Computed values

Crystal & Symmetry & System & Method & Result \\
\hline
LaPdSi & I4$_{1}$md & uniaxial strain ε = +0.75% along [110] & HSE06 & density of states within about 0.2 eV of the Fermi energy 0.452 states/eV per atom; energy relative to the unstrained structure 0.385 meV/atom; uniaxial tensile stress (negative in compression) 0.682 GPa \\
CaCuP & P6$_{3}$/mmc & - & rSCAN & density of states within about 0.2 eV of the Fermi energy 0.090 states/eV per atom \\